DFT results

Q: What does r²SCAN+rVV10 give for the D022 Pd₃Ta(100) surface (I4/mmm) (film 3.9 angstroms in thickness)?
A: The density of states within about 0.2 eV of the Fermi level is 1.087 states/eV per atom.

Q: What does rev-vdW-DF2 give for a sheet of 2H-NbSe2 (P63/mmc) (2 layers)?
A: The density of states within about 0.2 eV of the Fermi level is 0.910 states/eV per atom.

Task: estimate the PBE+rVV10L result for the face-centered cubic platinum(001) surface (film 7.9 angstroms in thickness).
Answer: density of states within about 0.2 eV of the Fermi level 1.882 states/eV per atom

Task: estimate the DFT (PBE) result for the Al₂CuNiPt(112̄0) surface (P3m1) (film 8.1 angstroms in thickness).
Answer: density of states within about 0.2 eV of the Fermi level 0.532 states/eV per atom

Q: What does PBE+D3(BJ)+SOC give for bct indium?
A: The density of states within about 0.2 eV of the Fermi level is 0.430 states/eV per atom and the mean Fermi velocity is 15.01 10⁵ m/s.

Task: estimate the DFT (LDA) result for Co₃Si (P6₃/mmc).
Answer: density of states within about 0.2 eV of the Fermi level 1.202 states/eV per atom, largest spin moment on one atom 0.000 μB and spin polarisation near the Fermi level -62.12 %

Q: What does DFT (PBE) give for the GaIn₅Pt₃(100) surface (I4̄m2) (film 9.1 angstroms in thickness)?
A: The density of states within about 0.2 eV of the Fermi level is 0.464 states/eV per atom.

Q: What does DFT (PBEsol) give for thorium digermanide (Cmmm)?
A: The density of states within about 0.2 eV of the Fermi level is 0.388 states/eV per atom.

Q: What does DFT (PBE) give for the InAg(112̄0) surface (P6̄m2) (film 9.5 angstroms in thickness) (remark: doubtful)?
A: The density of states within about 0.2 eV of the Fermi level is 0.344 states/eV per atom.

Task: estimate the DFT (PBE) result for the CuAl2-type In₂Ag(101) surface (film 11.2 angstroms in thickness) (remark: doubtful).
Answer: density of states within about 0.2 eV of the Fermi level 0.392 states/eV per atom

Q: What does DFT (PBE) give for the InAgAu₃(112̄0) surface (P3m1) (film 6.9 angstroms in thickness) (remark: doubtful: the k-mesh, or the interpolation on it, may be too coarse)?
A: The density of states within about 0.2 eV of the Fermi level is 0.403 states/eV per atom.

Task: estimate the revPBE result for Ga₄CaBaP₄ (P3̄m1).
Answer: density of states within about 0.2 eV of the Fermi level 0.041 states/eV per atom

Q: What does DFT (PBEsol) give for the dicalcium nitride(112̄0) surface (R3̄m) (film 5.3 angstroms in thickness)?
A: The density of states within about 0.2 eV of the Fermi level is 0.613 states/eV per atom.

Q: What does revPBE give for the PbAu₂BaO₄(010) surface (C2/m) (film 9.5 angstroms in thickness) (remark: doubtful)?
A: The density of states within about 0.2 eV of the Fermi level is 0.395 states/eV per atom.

Task: estimate the DFT (PBEsol) result for the In₃La(111) surface (Pm3̄m) (film 10.8 angstroms in thickness).
Answer: density of states within about 0.2 eV of the Fermi level 0.549 states/eV per atom

Task: estimate the DFT (PBEsol) result for the (0001) surface of Ru2Ir (P-3m1) (13.2 Å film).
Answer: density of states within about 0.2 eV of the Fermi level 1.165 states/eV per atom

Task: estimate the DFT (PBE) result for the WSiC₂(112̄0) surface (P3m1) (film 9.3 angstroms in thickness).
Answer: density of states within about 0.2 eV of the Fermi level 0.347 states/eV per atom

Q: What does DFT (PBEsol) give for the SnCu₂Au(100) surface (Ama2) (film 6.5 angstroms in thickness)?
A: The density of states within about 0.2 eV of the Fermi level is 0.395 states/eV per atom.

Task: estimate the DFT (PBEsol) result for the AgCuRu(100) surface (I4mm) (film 5.2 angstroms in thickness).
Answer: density of states within about 0.2 eV of the Fermi level 1.032 states/eV per atom

Task: estimate the DFT (PBEsol) result for Mn2Co (Fmmm).
Answer: density of states within about 0.2 eV of the Fermi level 1.887 states/eV per atom, mean Fermi velocity 2.133 10⁵ m/s, spin polarisation near the Fermi level 12.35 % and largest spin moment on one atom 1.646 μB

Task: estimate the DFT (PBE) result for the Ge₃C(112̄0) surface (P3m1) (film 9.1 angstroms in thickness) (remark: doubtful).
Answer: density of states within about 0.2 eV of the Fermi level 0.138 states/eV per atom

Q: What does DFT (r2SCAN) give for D022-Ga₃Ti?
A: The density of states within about 0.2 eV of the Fermi level is 0.345 states/eV per atom and the mean Fermi velocity is 5.896 10⁵ m/s.

Q: What does DFT (PBE) give for NiCo₂Si₆ (I4/mmm)?
A: The density of states within about 0.2 eV of the Fermi level is 0.255 states/eV per atom.

Q: What does DFT (PBE) give for the AlB2-type vanadium diboride(112̄0) surface (P6/mmm) (film 7.5 angstroms in thickness)?
A: The density of states within about 0.2 eV of the Fermi level is 0.360 states/eV per atom.